Simulation summary

r2SCAN run on YPt2B in P3212, #153, Ir-for-Pt substitution, 1-in-18 replacement finished: ΔE_sub = 0.5 eV
rev-vdW-DF2 run on NaBeAs in P63/mmc, #194, Zn-for-Na substitution, 1-in-8 replacement (remark: doubtful: it includes the strain energy of another functional's geometry) finished: ΔE_sub = 2.0 eV
PET-OMAD-S (machine-learned potential) run on HfTi6SiC4 in P-6m2, #187, Ag-for-Ti substitution (site 2 of 3), 1-in-24 replacement finished: ΔE_sub = 2.9 eV
rev-vdW-DF2 run on Pt2Al3 in P-3m1, #164, Pb-for-Al substitution (11-fold site), 1-in-27 replacement (remark: doubtful: it includes the strain energy of another functional's geometry) finished: ΔE_sub = 2.5 eV
PBEsol run on fluorite-type CoSi2, Rh-for-Si substitution, 1-in-16 replacement finished: ΔE_sub = 0.9 eV
r2SCAN run on GdPdCd in P31m, #157, Ag-for-Pd substitution (next to 6 Cd and 3 Gd), 1-in-9 replacement (remark: doubtful: it includes the strain energy of another functional's geometry) finished: ΔE_sub = 1.0 eV
r2SCAN+rVV10 run on vysotskite (PdS) in P42/m, #84, Al-for-Pd substitution (site 3 of 3), 1-in-16 replacement finished: ΔE_sub = -1.0 eV
SOGGA11 run on MgPtPdAu in Pmmm, #47, Pb-for-Mg substitution, 1-in-8 replacement (remark: doubtful: it includes the strain energy of another functional's geometry) finished: ΔE_sub = 1.2 eV
LDA run on rock-salt ZnO, Zr-for-Zn substitution, 1-in-27 replacement (remark: doubtful: it includes the strain energy of another functional's geometry) finished: ΔE_sub = -2.1 eV
r2SCAN run on CuAu2Te4 in C2/m, #12, Se-for-Te substitution (7-fold site), 1-in-16 replacement (remark: doubtful: it includes the strain energy of another functional's geometry) finished: ΔE_sub = -0.1 eV
r2SCAN run on Zr4NbC4 in I4/m, Hf substituting for Zr, 1 in 16 finished: ΔE_sub = -0.1 eV
HSE06 run on ordered Ge1.5Si3.5C in Cm, #8, S-for-C substitution (next to 2 Ge and 2 Si), 1-in-6 replacement (remark: doubtful: it includes the strain energy of another functional's geometry) finished: ΔE_sub = -0.1 eV